First-principles data

- Tl2Au4S3 (Pmmn), neutral vacancy on the Tl sublattice (VTl), 36-atom cell: DFT (r2SCAN) mean radial shift ⟨Δr⟩ of the defect's first neighbours (negative if inward) -0.028 Å, largest displacement of a host atom 0.210 Å